Computed values

formula	symmetry	method	remark	excess enthalpy over a mechanical mixture of F-43m AlP and F-43m AlAs [meV per atom]
ordered AlAs0.5P0.5	#115	AM05	doubtful: it includes the strain energy of another functional's geometry	7.005